DFT results

ordered K0.5Na0.5MgF3 (space group P4/mmm), Rb on the K site, substitution level 1/4 by r2SCAN → energy of substitution 0.20 eV